DFT results

According to r²SCAN+SOC, intermetallic YNb2Ru3 (P4/mmm) has a density of electronic states g(E) within roughly 0.4 eV on either side of the Fermi level of 0.769 states/eV per atom.

According to PBEsol, the lead tin selenide PbSnSe2 (P4/mmm) ((001) biaxial strain, ε∥ = +1.6%, ε⊥ = 0) has an E_strain of 6.152 meV/atom and a mean in-plane stress (negative in compression) of 2.183 GPa.

According to PBEsol, LiMg3Ge8 (R-3m) has a formation energy per atom of -0.11 eV per atom.

According to PET-OMat-S (machine-learned potential), the manganese cobalt silicide Mn2CoSi (F-43m) (lattice parameters set to Mn2RuSi values) (remark: without LO-TO splitting) has a highest-frequency Γ mode without LO–TO splitting of 278 cm⁻¹.

According to PBEsol, half-Heusler ScRhTe (+0.75% biaxial strain parallel to (001)) has a calculated electronic band gap of 0.39 eV.

According to LDA, intermetallic MgCuInSn (P3m1) has a density of electronic states g(E) within roughly 0.2 eV on either side of the Fermi level of 0.282 states/eV per atom.

At the PBEsol level, the indium gallium yttrium nitride InGaY4N6 (Cm) shows a minimum optical phonon frequency ω_min at the Γ point (imaginary modes negative) of 89.03 cm⁻¹.

According to r²SCAN+D3(BJ)-ATM, ordered GaAs0.8Sb0.2 (I-4m2) has an effective mass of electrons of 0.05 m0.

According to PBEsol, CaSrNF (R3m) (remark: without LO-TO splitting) has a highest-frequency Γ mode without LO–TO splitting of 474 cm⁻¹.

According to r2SCAN, the gallium scandium aluminum nitride GaSc2AlN4 (Pmmm) has a crystal density of 4.909 g/cc, a mean NN distance of 2.153 Å, a unit-cell edge length a of 3.070 Å, a lattice parameter b of 4.350 Å, a cell parameter along the c axis of 6.147 Å and a mean Ga-site bond distance (CN = 6) of 2.205 Å.

At the MGGAC level, K2CaSn2S4 (C2/m) (+3.6% biaxial strain in the (100) plane, other dimensions held) shows a calculated electronic band gap of 1.59 eV.

At the PBEsol level, GaAl5N4P2 (P3m1) shows an incompressibility of 138 GPa.

According to r2SCAN, Y2In2Se (R-3m) has a calculated electronic band gap of 0.00 eV.

At the optB88-vdW level, Pb2Hg2STe3 (R3m) shows an average volume per atom of 39.3 A^3/atom.

According to rSCAN, Ba2Rh2Si3Ge3 (C2) has a density of electronic states g(E) within roughly 0.2 eV on either side of the Fermi level of 0.398 states/eV per atom.

According to AM05, intermetallic SrAg5 (P6/mmm) has a density of electronic states g(E) within roughly 0.2 eV on either side of the Fermi level of 0.393 states/eV per atom.